Calculated properties

Al(acac)(CH3)* on Al/Ir-terminated IrAl(110), acac: acetylacetonate by rev-vdW-DF2 => net Bader charge on the adsorbate -0.47 e, work function change on adsorption (one adsorbate per 1.02 nm²) -0.71 eV, highest harmonic wavenumber of the adsorbate 3028 cm-1
clean (0001) facet of Ru, bis(2,4-dimethylpentadienyl)ruthenium adsorbed on a full inhibitor layer of acetylacetone (enol) (bound by Hacac → C5H7O2* + ½ H2; 2.5 per nm²), 1.57 nm² supercell by transition-state theory on r2SCAN+rVV10 (remark: not checked against measurements; with estimated vibrations) => Arrhenius activation energy of molecular desorption (250 °C) 0.73 eV, log10 of the prefactor of molecular desorption in s⁻¹ (250 °C) 18.9, log10 of the rate constant of molecular desorption in s⁻¹ (150 °C) 10.2, log10 of the rate constant of molecular desorption in s⁻¹ (250 °C) 11.9, log10 of the rate constant of molecular desorption in s⁻¹ (350 °C) 13.0
Cu2O(100) with 5.6 bridging OH/nm² (model of native copper oxide), reaction Mo(MeCp)(CO)2(NO) → C8H6MoNO3* + H* (by C-H scission; Mo(MeCp)(CO)2(NO) = dicarbonyl(methylcyclopentadienyl)(nitrosyl)molybdenum), 1.43 nm² supercell by optB88-vdW//r2SCAN+rVV10 (remark: r2SCAN+rVV10 missed its lab check on barriers; a lower path may exist) => activation barrier (from the adsorbed state) 1.78 eV, transition-state energy (relative to the separated reactants) 0.84 eV
molybdenum (Mo) (space group Im-3m, cubic), unsupported 1.1-nm-thick nanosheet with (100) faces, made, slab of 7 atomic layers, ordered N adlayer (10.1 atoms/nm²) on the top surface, 300 K, transport along [001] by PBEsol on rescaled r2SCAN geometries (remark: not checked against measurements; for the clean film: functionals differ widely on its moments) => ratio to the clean film's ballistic conductance (along the same crystal direction) 0.773
clean (111) facet of Cu, reaction Hf(MeCp)2Me(OMe) → Hf(MeCp)2(OMe)* + Me* (Hf(MeCp)2Me(OMe) = methoxo(methyl)bis(methylcyclopentadienyl)hafnium) at a full inhibitor layer of acetic acid (bound by AcOH → C2H3O2* + ½ H2; 6.7 per nm²), 1.48 nm² supercell by rev-vdW-DF2//r2SCAN+rVV10 (remark: not checked against measurements; a product has no bond to the surface, and might desorb; the inhibitors move aside, over an unknown barrier) => reaction energy (from the separated reactants to the adsorbed products) 1.09 eV
boron ingress at the (111) face of platinum, 2.1 B/nm², most stable site at depth ≤ 2.15 Å → most stable site at 2.15–4.3 Å depth by BEEF-vdW on rescaled rev-vdW-DF2 geometries (remark: not checked against measurements) => overall barrier (without zero-point energy) 1.87 eV
otherwise H-covered Si(110), band of the Si-H stretch of SiH bonded to three Si (2 modes per cell) at the reacting site before the step SiH2CH3* → SiH* + CH4(g) (at two bonded surface atoms (Si-SiH2CH3 and Si-H)), 1.3 nm² cell by r2SCAN+rVV10 (remark: not checked against measurements; this method's intensities are noisy on Si and Ge, and weak ones by twofold or more) => infrared intensity (per cell, field normal to the surface) 13 km/mol
amorphous In-Ga-Zn-O (In:Ga:Zn = 1:4:1), 14 non-hydroxyl O atoms (those within 4 Å of the defect) at interstitial H (charge +1; as a hydroxyl; nearest metals Ga at 2.5 Å, Ga at 2.5 Å, Ga at 2.7 Å, Ga at 2.7 Å and Ga at 2.8 Å) by r2SCAN meta-GGA (remark: not checked against measurements; a learned potential made the glass; without the cell's charged background, about 0.2 eV higher per unit of positive charge) => mean initial-state O 1s binding-energy shift (relative to the same atoms without the defect) 0.20 eV
surface reaction SiH2* → SiH* + H* on the Si-terminated IrSi(011) surface (axes b < a < c) by RPBE//rev-vdW-DF2 (remark: no saddle, as the path falls straight to the products) => energy of the proposed path's top above the adsorbed reactant 0.44 eV
CH adlayer on the Ni/Si-terminated NiSi(111) surface, surface cell area 1.16 nm² by rev-vdW-DF2 (remark: the surface itself rearranges) => work function (6.9 per nm²) 3.98 eV, mean Bader charge per adsorbate (6.9 per nm²) -1.71 e, work function (10.4 per nm²) 3.97 eV, mean Bader charge per adsorbate (10.4 per nm²) -1.70 e, work function (11.2 per nm²) 4.04 eV, mean Bader charge per adsorbate (11.2 per nm²) -1.67 e
a shorted capacitor of polar (Pca21) Hf0.5Zr0.5O2 (111) between V(111) electrodes, 6 cation planes thick, ordered alloy, bcc V strained to fit the film, abrupt single-domain model, polarization counted from cubic fluorite by PBEsol with a finer k-mesh on r2SCAN+rVV10 geometries (remark: the same calculation in r2SCAN+rVV10 missed its lab check; an electrode reconstructed; includes any change in the interface's bonding) => change in the electron barrier on polarization switching (pointing away from the electrode minus toward it) -0.17 eV
amorphous SiO2 surface with OH at an areal density of 4.1 nm⁻², O atom (in a molecule with no bond to the surface; bonded to C; accepting 2 H bonds from O) of intact adsorbed benzaldehyde, 0.69 nm⁻² coverage by HSE06 ΔSCF on r2SCAN+rVV10 geometries (remark: its lab check passed, but had no case like this; one small patch, and a learned potential made the glass; the surface is metastable, as it has a lower form; at best metastable, as a reacted form is lower) => core-level O 1s binding energy (from the vacuum level of the adsorbate-free surface, calibrated to one measured line) 537.99 eV, core-level O 1s binding-energy shift (relative to the substrate's own line) -0.18 eV